When YScIn2N4 (Pmm2) (-1% uniaxial strain along [001]) is calculated with r2SCAN, the E_strain is 1.281 meV atom⁻¹ and the uniaxial normal stress (compression negative) is -2.980 GPa.